- zinc-blende GaAs (space group F-43m), Sn on Ga's site next to interstitial H, charge +1, spin 1/2, about C3v symmetry, nucleus: As with 4 Ga at 2.45 Å, 6.22 Å from the atom with the most spin, mean of 3 alike: r2SCAN on HSE06 geometries (remark: this charge is never the stable one) ⁷⁵As nuclear quadrupole coupling constant 7.36 MHz, N↑ − N↓ in the atom's Voronoi cell 0.020 electrons